First-principles data

With GGA-PBEsol, we obtain for Ti5Pd (Cmmm) a DOS near E<sub>F</sub> (about ±0.4 eV) of 1.441 states/eV per atom, a Hill shear modulus of 34.90 GPa, a Young's modulus (Voigt–Reuss–Hill average) of 96.26 GPa and a Poisson's ratio (Hill) of 0.379. With rev-vdW-DF2, we obtain for the (100) surface of Al2S3 (C2/m) (14.9 Å film) (remark: doubtful: it includes the strain energy of another functional's geometry) a surface energy per unit area of 0.38 J/m^2.